* HfNbC2 (space group P4/mmm): GGA-PBE (remark: doubtful) N(E) within ~0.4 eV of E<sub>F</sub> 0.296 states/eV per atom
* hexagonal TaNbN<sub>2</sub> (space group P-6m2), 2:2 superlattice: GGA-PBEsol N(E) within ~0.4 eV of E<sub>F</sub> 0.099 states/eV per atom
* rhombohedral YTl (space group R-3m): LDA N(E) within ~0.4 eV of E<sub>F</sub> 0.659 states/eV per atom
* cubic IrPt<sub>3</sub> (space group Pm-3m): LDA N(E) within ~0.4 eV of E<sub>F</sub> 1.409 states/eV per atom
* rhombohedral AlRh (space group R-3m): GGA-PBEsol N(E) within ~0.4 eV of E<sub>F</sub> 0.345 states/eV per atom, G<sub>VRH</sub> 108.1 GPa, Hill Young's modulus E<sub>H</sub> 277.4 GPa, largest normal-mode wavenumber at the simulation cell's Brillouin-zone center 323.2 cm^-1, Voigt-Reuss-Hill Poisson ratio ν<sub>VRH</sub> 0.283, longitudinal wave speed c<sub>L</sub> in a polycrystal 6.596 km/s
* rock-salt LaP: GGA-PBEsol N(E) within ~0.4 eV of E<sub>F</sub> 0.158 states/eV per atom, G<sub>VRH</sub> 46.27 GPa, Hill Young's modulus E<sub>H</sub> 115.9 GPa, stiffness matrix element C11 181.1 GPa, stiffness matrix element C12 26.71 GPa, stiffness matrix element C44 32.41 GPa
* cubic TaAu (space group Pm-3m): GGA-PBE N(E) within ~0.4 eV of E<sub>F</sub> 1.158 states/eV per atom
* trigonal Ti<sub>3</sub>RuOs<sub>2</sub> (space group P-3m1): optB88-vdW N(E) within ~0.4 eV of E<sub>F</sub> 0.265 states/eV per atom, mixing energy relative to TiOs and TiRu in the Pm-3m structure 0.020 meV per atom
* fcc Ca: r²SCAN N(E) within ~0.4 eV of E<sub>F</sub> 1.030 states/eV per atom
* trigonal TiAl (space group P-3m1), 2:2 superlattice: LDA N(E) within ~0.4 eV of E<sub>F</sub> 0.784 states/eV per atom
* tetragonal LaSnPb<sub>2</sub> (space group P4/mmm): WC+SOC N(E) within ~0.4 eV of E<sub>F</sub> 0.567 states/eV per atom
* L10 CuPd (space group P4/mmm): GGA-PBEsol (remark: doubtful) N(E) within ~0.4 eV of E<sub>F</sub> 0.646 states/eV per atom